{"compound": "Y3Al5O12", "space_group": "Ia-3d", "system": "As migration by the interstitial mechanism, garnet, charge -1", "method": "DFT (r2SCAN)", "remark": "In r2SCAN a form with the displaced host atom further from the guest, or the host further rearranged, lies up to 0.4 eV below the lowest compact form; The lowest form's or the saddle's largest moves, in the smaller cell and then in HSE06, add up to over 0.8 Å, so HSE06's value is less sure", "migration barrier (in all three dimensions) [eV]": 0.94}
{"compound": "SiO2", "space_group": "P3_221", "system": "diffusion of interstitial Be, α-quartz, q=+2", "method": "DFT (r2SCAN)", "migration barrier (along [0 0 1]) [eV]": 0.49, "upper bound on the migration barrier (in all three dimensions) [eV]": 1.59}
{"compound": "ZrSiO4", "space_group": "I4_1/amd", "system": "diffusion of interstitial Pt, zircon-type, q=+2", "method": "hybrid DFT (HSE06)", "migration barrier (along [0 0 1]) [eV]": 1.13}
{"compound": "GeO2", "system": "diffusion of interstitial K, α-quartz, q=+1", "method": "RPA+ on HSE06's orbitals", "remark": "this method missed its lab check", "migration barrier (along [0 0 1]) [eV]": 0.25}
{"compound": "aluminum nitride AlN", "system": "diffusion of interstitial Ni, wurtzite, q=0", "method": "DFT (r2SCAN)", "remark": "this method missed its lab check", "migration barrier (within the (0 0 1) plane) [eV]": 0.94}
{"compound": "yttrium oxide Y2O3", "system": "diffusion of interstitial Cl, bixbyite, q=+1", "method": "hybrid DFT (HSE06)", "remark": "this method missed its lab check", "migration barrier (in all three dimensions) [eV]": 1.69}
{"compound": "SiC", "system": "diffusion of interstitial Cl, 3C, q=-1", "method": "RPA+ on HSE06's orbitals", "remark": "At the lowest form or the saddle a carrier is only weakly bound, and spreads over much of the supercell; The program warned of gap_may_close; this method missed its lab check", "migration barrier (in all three dimensions) [eV]": 1.50}
{"compound": "Cu2(PO4)F", "space_group": "C2/c", "system": "diffusion of interstitial F, ion charge: -1, path: the easiest", "method": "r2SCAN on a learned potential's paths", "migration barrier [eV]": 0.10}
{"compound": "calcium fluoride CaF2", "space_group": "Fm-3m", "system": "diffusion of interstitial Cu, fluorite-type, q=+2, unpaired electrons: 1", "method": "DFT (r2SCAN)", "migration barrier (in all three dimensions) [eV]": 2.04}
{"compound": "ordered W0.5Mo0.5Se2", "space_group": "P-6m2", "system": "diffusion of interstitial Se, path: the easiest", "method": "HSE06 on a learned potential's paths", "migration barrier [eV]": 0.32}
{"compound": "nickel oxide NiO", "space_group": "Fm-3m", "system": "O vacancy migration, ion charge: -2, path: the easiest", "method": "r2SCAN+U on a learned potential's paths", "migration barrier [eV]": 2.72}
{"compound": "Si3N4", "system": "diffusion of interstitial K, β-phase, q=+1", "method": "RPA+ on r2SCAN's orbitals", "remark": "this method missed its lab check", "migration barrier (along [0 0 1]) [eV]": 0.09}
{"compound": "BAs", "system": "O migration by the interstitial mechanism, zinc-blende, charge 0", "method": "RPA+ on r2SCAN's orbitals", "remark": "this method missed its lab check", "migration barrier (in all three dimensions) [eV]": 2.40}
{"compound": "gallium antimonide GaSb", "system": "diffusion of interstitial O, zinc-blende, q=0", "method": "DFT (r2SCAN)", "migration barrier (in all three dimensions) [eV]": 1.33}
{"compound": "yttrium fluoride YF3", "space_group": "Pnma", "system": "diffusion of interstitial Ru, orthorhombic, q=+1, unpaired electrons: 1", "method": "DFT (r2SCAN)", "migration barrier (along [0 1 0]) [eV]": 1.56, "upper bound on the migration barrier (in all three dimensions) [eV]": 2.08}
{"compound": "strontium titanium oxide SrTiO3", "system": "diffusion of interstitial C, tetragonal, q=+4", "method": "DFT (r2SCAN)", "remark": "this method missed its lab check", "migration barrier (in all three dimensions) [eV]": 2.12}
{"compound": "RbBr", "system": "Rb migration by the vacancy mechanism, rock-salt, charge -1", "method": "hybrid DFT (HSE06)", "migration barrier (one hop, over the shortest distance, 4.90 Å) [eV]": 0.61}
{"compound": "Al2O3", "system": "Mg migration by the interstitial mechanism, θ-phase, charge +2", "method": "CCSD(T) embedded in RPA+", "remark": "this method missed its lab check", "migration barrier (along [0 1 0]) [eV]": 0.52}
{"compound": "ordered In0.5Ga0.5As", "system": "diffusion of interstitial La, ordered zinc-blende, q=+3", "method": "DFT (r2SCAN)", "migration barrier (within the (0 0 1) plane) [eV]": 0.78}
{"compound": "zinc selenide ZnSe", "system": "diffusion of interstitial Br, zinc-blende, q=+1", "method": "DFT (r2SCAN)", "remark": "this method missed its lab check", "migration barrier (in all three dimensions) [eV]": 0.66}
{"compound": "YOF", "space_group": "R-3m", "system": "C migration by the interstitial mechanism, rhombohedral, charge +4", "method": "hybrid DFT (HSE06)", "remark": "In r2SCAN a form with the displaced host atom further from the guest, or the host further rearranged, lies up to 0.2 eV below the lowest compact form; In r2SCAN the search met a form with two or more host atoms on other elements' sites, 1.8 eV under the path's top", "migration barrier (within the (0 0 1) plane) [eV]": 1.36}
{"compound": "aluminum arsenide AlAs", "system": "diffusion of interstitial O, zinc-blende, q=0", "method": "CCSD(T) embedded in RPA+", "remark": "The program warned of excitonic_instability at the lowest form or on the highest hop, so an electronic state may not be the lowest; The region's orbitals weren't clearly set apart from the rest in both structures, so the two regions may not be alike", "migration barrier (in all three dimensions) [eV]": 1.48}
{"compound": "BaTi4O9", "space_group": "Pmmn", "system": "Ba migration by the vacancy mechanism, charge: 2, path: the easiest", "method": "r2SCAN on a learned potential's paths", "migration barrier [eV]": 1.52}
{"compound": "zinc oxide ZnO", "system": "diffusion of interstitial Sb, wurtzite, q=+3", "method": "DFT (r2SCAN)", "remark": "In r2SCAN a form with the displaced host atom further from the guest, or the host further rearranged, lies up to 0.3 eV below the lowest compact form; this method missed its lab check", "migration barrier (within the (0 0 1) plane) [eV]": 0.95}
{"compound": "Ge", "system": "Zn migration by the interstitial mechanism, diamond-cubic, charge +2", "method": "hybrid DFT (HSE06)", "migration barrier (in all three dimensions) [eV]": 0.25}
{"compound": "potassium sulfide K2S3", "space_group": "Cmc2_1", "system": "K vacancy migration, ion charge: 1, path: the easiest", "method": "r2SCAN+rVV10 on a learned potential's paths", "migration barrier [eV]": 0.31}
{"compound": "3R-MoSe2", "space_group": "R3m", "system": "Se migration by the interstitial mechanism, path: the easiest", "method": "HSE06 on a learned potential's paths", "migration barrier [eV]": 1.13}
{"compound": "WSe2", "space_group": "P63/mmc", "system": "Ti migration by the interstitial mechanism, bulk 2H, charge +2, unpaired electrons: 2", "method": "DFT (r2SCAN)", "remark": "r2SCAN's barrier changed by -0.13 eV from the smaller supercell to the larger, so it may not be converged in the cell's size", "migration barrier (within the (0 0 1) plane) [eV]": 1.01}
{"compound": "indium oxide In2O3", "system": "diffusion of interstitial Zn, bixbyite, q=+2", "method": "RPA+ on r2SCAN's orbitals", "remark": "this method missed its lab check", "migration barrier (in all three dimensions) [eV]": 0.54}
{"compound": "HfO2", "system": "As migration by the interstitial mechanism, polar orthorhombic, charge -1", "method": "hybrid DFT (HSE06)", "remark": "this method missed its lab check", "migration barrier (along [1 0 0]) [eV]": 0.61}
{"compound": "BN", "space_group": "F-43m", "system": "diffusion of interstitial Ru, zinc-blende, q=+1, unpaired electrons: 1", "method": "hybrid DFT (HSE06)", "migration barrier (in all three dimensions) [eV]": 2.35}
{"compound": "Nb", "space_group": "Im-3m", "system": "vacancy-mediated Ag diffusion on the Nb sublattice, bcc", "method": "DFT (r2SCAN)", "migration barrier (in all three dimensions) [eV]": 0.68, "top of the highest hop in which the guest moves [eV]": 0.68, "activation energy of diffusion [eV]": 3.29, "vacancy formation energy [eV]": 2.82, "solute-vacancy binding energy (positive if they attract) [eV]": 0.21}